Simulation summary

- cubic TiN in Fm-3m, substrate-free layer, 0.64 nm thick, parallel to the (100) plane, 3 atomic layers, with 5.6 O atoms/nm² adsorbed in an ordered layer on the top face, 300 K, current along [011], by projection on atomic spheres: r2SCAN (remark: partly reconstructed from the ideal cut) share of the ballistic conductance (on the adsorbed O) 0.2 %, share of the ballistic conductance (layer 1 from the top, Ti/N) 19.4 %, share of the ballistic conductance (layer 2 from the top, Ti/N) 38.1 %, share of the ballistic conductance (layer 3 from the top, Ti/N) 42.4 %
- cubic AlRh in Pm-3m, substrate-free layer, 0.63 nm thick, parallel to the (110) plane, 3 atomic layers, with 8 F atoms/nm² adsorbed in an ordered layer on the top face, 300 K, current along [001], by projection on atomic spheres: r2SCAN share of the ballistic conductance (on the adsorbed F) 2.5 %, share of the ballistic conductance (layer 1 from the top, Al/Rh) 40.2 %, share of the ballistic conductance (layer 2 from the top, Al/Rh) 27.0 %, share of the ballistic conductance (layer 3 from the top, Al/Rh) 30.3 %
- cubic AlCo in Pm-3m, substrate-free layer, 1.2 nm thick, parallel to the (110) plane, 6 atomic layers, with 8.9 N atoms/nm² adsorbed in an ordered layer on the top face, 300 K, current along [001], by projection on atomic spheres: PBEsol (remark: the adsorbed layer is unstable against desorbing as molecules) share of the ballistic conductance (on the adsorbed N) 4.7 %, share of the ballistic conductance (layer 1 from the top, Al/Co) 18.8 %, share of the ballistic conductance (layer 2 from the top, Al/Co) 14.0 %, share of the ballistic conductance (layer 3 from the top, Al/Co) 11.4 %, share of the ballistic conductance (layer 4 from the top, Al/Co) 10.8 %, share of the ballistic conductance (layer 5 from the top, Al/Co) 15.1 %
- cubic CoSi2 in Fm-3m, substrate-free layer, 1.23 nm thick, parallel to the (111) plane, 12 atomic layers, both faces Si-terminated and cut 0.77 Å above the next Co layer, with 8.2 N atoms/nm² adsorbed in an ordered layer on the top face, 300 K, current along [10-1], by projection on atomic spheres: r2SCAN (remark: the adsorbed layer is unstable against desorbing as molecules) share of the ballistic conductance (layer 6 from the top, Si) 2.4 %, share of the ballistic conductance (layer 7 from the top, Si) 2.7 %, share of the ballistic conductance (layer 8 from the top, Co) 18.5 %, share of the ballistic conductance (layer 9 from the top, Si) 2.6 %, share of the ballistic conductance (layer 10 from the top, Si) 3.0 %, share of the ballistic conductance (layer 11 from the top, Co) 24.0 %
- Ir in Fm-3m, free-standing 1.78 nm thick (111) film, 8 atomic layers, with 7.8 F atoms/nm² adsorbed in an ordered layer on the top face, 300 K, current along [10-1], by projection on atomic spheres: r2SCAN share of the ballistic conductance (layer 6 from the top) 11.3 %, share of the ballistic conductance (layer 7 from the top) 13.6 %, share of the ballistic conductance (layer 8 from the top) 15.6 %
- orthorhombic NiSi in Pnma, substrate-free layer, 0.77 nm thick, parallel to the (100) plane, 12 atomic layers, both faces Si-terminated and cut 0.87 Å above the next Ni layer, 300 K, current along [010], by projection on atomic spheres: r2SCAN share of the ballistic conductance (layer 1 from the top, Si) 5.0 %, share of the ballistic conductance (layer 2 from the top, Ni) 15.1 %, share of the ballistic conductance (layer 3 from the top, Ni) 13.6 %, share of the ballistic conductance (layer 4 from the top, Si) 2.8 %, share of the ballistic conductance (layer 5 from the top, Si) 2.7 %, share of the ballistic conductance (layer 6 from the top, Ni) 10.8 %
- tetragonal NbAs in I41md, substrate-free layer, 1.18 nm thick, parallel to the (001) plane, 8 atomic layers, unlike faces with the top one Nb-terminated, 300 K, current along the less conductive in-plane <100> axis, by projection on atomic spheres: r2SCAN (remark: magnetic here, unlike the bulk, perhaps spuriously) share of the ballistic conductance (layer 7 from the top, Nb) 15.6 %, share of the ballistic conductance (layer 8 from the top, As) 13.7 %
- cubic AlRu in Pm-3m, substrate-free layer, 1.04 nm thick, parallel to the (100) plane, 7 atomic layers, both faces Al-terminated, with 5.6 H atoms/nm² adsorbed in an ordered layer on the top face, 300 K, current along [010], by projection on atomic spheres: r2SCAN share of the ballistic conductance (layer 6 from the top, Ru) 18.1 %, share of the ballistic conductance (layer 7 from the top, Al) 1.1 %
- cubic AlNi in Pm-3m, unsupported nanowire of diameter 0.86 nm with its axis along [110], made, 20 atoms per repeat, as Al10Ni10, 300 K, current along the wire, by projection on atomic spheres: r2SCAN share of the ballistic conductance (on the undercoordinated atoms) 80.0 %
- CuAl2 in I4/mcm, free-standing 1.84 nm thick (110) film, 17 atomic layers, both faces Al-terminated and cut 1.35 Å above the next Al layer, with 4.9 F atoms/nm² adsorbed in an ordered layer on the top face, 300 K, current along [001], by projection on atomic spheres: r2SCAN share of the ballistic conductance (on the adsorbed F) 0.7 %, share of the ballistic conductance (layer 1 from the top, Al) 3.6 %, share of the ballistic conductance (layer 2 from the top, Al) 2.1 %, share of the ballistic conductance (layer 3 from the top, Cu) 11.4 %, share of the ballistic conductance (layer 4 from the top, Al) 2.2 %, share of the ballistic conductance (layer 5 from the top, Al) 5.6 %
- cubic Mo in Im-3m, substrate-free layer, 1.78 nm thick, parallel to the (110) plane, 8 atomic layers, 300 K, current along [1-1-1], by projection on atomic spheres: r2SCAN share of the ballistic conductance (layer 1 from the top) 18.8 %, share of the ballistic conductance (layer 2 from the top) 10.0 %, share of the ballistic conductance (layer 3 from the top) 10.7 %, share of the ballistic conductance (layer 4 from the top) 10.5 %
- cubic Al in Fm-3m, substrate-free layer, 1.13 nm thick, parallel to the (110) plane, 8 atomic layers, 300 K, current along [1-10], by projection on atomic spheres: r2SCAN share of the ballistic conductance (layer 1 from the top) 14.6 %, share of the ballistic conductance (layer 2 from the top) 11.8 %, share of the ballistic conductance (layer 3 from the top) 11.6 %, share of the ballistic conductance (layer 4 from the top) 12.0 %
- cubic Rh in Fm-3m, substrate-free layer, 1.76 nm thick, parallel to the (111) plane, 8 atomic layers, with 8 F atoms/nm² adsorbed in an ordered layer on the top face, 300 K, current along [10-1], by projection on atomic spheres: r2SCAN share of the ballistic conductance (layer 6 from the top) 11.0 %, share of the ballistic conductance (layer 7 from the top) 13.2 %, share of the ballistic conductance (layer 8 from the top) 14.4 %
- cubic NiSi2 in Fm-3m, substrate-free layer, 1.79 nm thick, parallel to the (100) plane, 13 atomic layers, both faces Si-terminated, 300 K, current along [011], by projection on atomic spheres: r2SCAN share of the ballistic conductance (layer 7 from the top, Si) 3.6 %
- tetragonal MoSi2 in I4/mmm, unsupported nanowire of diameter 0.82 nm with its axis along [110], made, 18 atoms per repeat, as Mo6Si12, 300 K, current along the wire, by projection on atomic spheres: r2SCAN (remark: magnetic here, unlike the bulk, perhaps spuriously; functionals differ widely on its moments; its moments gain little, and may vanish with more k-points) share of the ballistic conductance (on the undercoordinated atoms) 99.0 %
- cubic Cu in Fm-3m, substrate-free layer, 1.24 nm thick, parallel to the (111) plane, 6 atomic layers, with 9 H atoms/nm² adsorbed in an ordered layer on the top face, 300 K, current along [10-1], by projection on atomic spheres: r2SCAN share of the ballistic conductance (on the adsorbed H) 0.9 %, share of the ballistic conductance (layer 1 from the top) 15.4 %, share of the ballistic conductance (layer 2 from the top) 16.0 %, share of the ballistic conductance (layer 3 from the top) 17.0 %, share of the ballistic conductance (layer 4 from the top) 17.3 %, share of the ballistic conductance (layer 5 from the top) 16.3 %
- hexagonal Os in P63/mmc, substrate-free layer, 1.9 nm thick, parallel to the (10-10) plane, 16 atomic layers, both faces Os-terminated and cut 0.79 Å above the next layer, 300 K, current along [1-210], by projection on atomic spheres: r2SCAN (remark: magnetic here, unlike the bulk, perhaps spuriously; functionals differ widely on its moments) share of the ballistic conductance (layer 7 from the top) 5.3 %, share of the ballistic conductance (layer 8 from the top) 4.8 %
- WC in P-6m2, free-standing 4.12 nm thick (0001) film, 29 atomic layers, both faces W-terminated, 300 K, current along [11-20], by projection on atomic spheres: r2SCAN share of the ballistic conductance (layer 1 from the top, W) 12.4 %, share of the ballistic conductance (layer 2 from the top, C) 1.4 %, share of the ballistic conductance (layer 3 from the top, W) 5.1 %, share of the ballistic conductance (layer 4 from the top, C) 0.7 %, share of the ballistic conductance (layer 5 from the top, W) 4.4 %, share of the ballistic conductance (layer 6 from the top, C) 0.7 %
- cubic W in Im-3m, substrate-free layer, 1.75 nm thick, parallel to the (100) plane, 11 atomic layers, 300 K, current along [001], by projection on atomic spheres: r2SCAN share of the ballistic conductance (layer 1 from the top) 24.9 %, share of the ballistic conductance (layer 2 from the top) 4.6 %, share of the ballistic conductance (layer 3 from the top) 8.7 %, share of the ballistic conductance (layer 4 from the top) 4.2 %, share of the ballistic conductance (layer 5 from the top) 5.4 %, share of the ballistic conductance (layer 6 from the top) 4.5 %
- CoSi in P213, free-standing 1.1 nm thick (100) film, 20 atomic layers, both faces Co/Si-terminated and cut 0.87 Å above the next Co/Si layer, 300 K, current along the more conductive in-plane <100> axis, by projection on atomic spheres: r2SCAN (remark: magnetic here, unlike the bulk, perhaps spuriously; functionals differ widely on its moments) share of the ballistic conductance (layer 13 from the top, Co) 8.3 %, share of the ballistic conductance (layer 14 from the top, Si) 0.6 %, share of the ballistic conductance (layer 15 from the top, Si) 0.6 %, share of the ballistic conductance (layer 16 from the top, Co) 8.0 %, share of the ballistic conductance (layer 17 from the top, Co) 15.4 %, share of the ballistic conductance (layer 18 from the top, Si) 1.8 %
- cubic Pt in Fm-3m, substrate-free layer, 2.26 nm thick, parallel to the (111) plane, 10 atomic layers, 300 K, current along [10-1], by projection on atomic spheres: PBEsol share of the ballistic conductance (layer 1 from the top) 9.5 %, share of the ballistic conductance (layer 2 from the top) 10.8 %, share of the ballistic conductance (layer 3 from the top) 10.1 %, share of the ballistic conductance (layer 4 from the top) 9.9 %, share of the ballistic conductance (layer 5 from the top) 9.7 %
- cubic ScAl3 in Pm-3m, substrate-free layer, 3.07 nm thick, parallel to the (111) plane, 13 atomic layers, 300 K, current along [10-1], by projection on atomic spheres: r2SCAN share of the ballistic conductance (layer 7 from the top, Al/Sc) 8.0 %
- tetragonal WSi2 in I4/mmm, substrate-free layer, 1.78 nm thick, parallel to the (101) plane, 18 atomic layers, both faces Si-terminated and cut 0.99 Å above the next W layer, 300 K, current along [010], by projection on atomic spheres: r2SCAN share of the ballistic conductance (layer 1 from the top, Si) 3.4 %, share of the ballistic conductance (layer 2 from the top, W) 21.4 %, share of the ballistic conductance (layer 3 from the top, Si) 0.9 %, share of the ballistic conductance (layer 4 from the top, Si) 1.2 %, share of the ballistic conductance (layer 5 from the top, W) 13.5 %, share of the ballistic conductance (layer 6 from the top, Si) 0.8 %
- Ta in Im-3m, free-standing 1.33 nm diameter [110] nanowire, 36 atoms per repeat, 300 K, current along the wire, by projection on atomic spheres: r2SCAN (remark: magnetic here, unlike the bulk, perhaps spuriously; functionals differ widely on its moments; the k-mesh may miscount a channel) share of the ballistic conductance (on the undercoordinated atoms) 71.0 %